Calculated properties

| Crystal | Space group | Method | Mean Bader charge (Ag) [e] | Mean Bader charge (Pb) [e] | Mean Bader charge (Cl) [e] |
|---|---|---|---|---|---|
| Ag<sub>3</sub>PbCl<sub>8</sub> | Cm, no. 8 | r²SCAN+rVV10 | 0.83 | 1.34 | -0.48 |